substrate-free TiO2 film (tetragonal rutile, P42/mnm) with (110) orientation and 6 layers of cations, p(2×1), clean surfaces, 1 Zr on Ti sites per 38 Å², dopants in the top cation layer by r2SCAN+rVV10 (remark: not checked against measurements) -> avg. effective CN of Zr 4.9, average bond length d_avg at the Zr site 2.015 angstrom, average q_Bader(Zr) 2.62 e, mean change of the bond vectors well away from the dopants 0.01 angstrom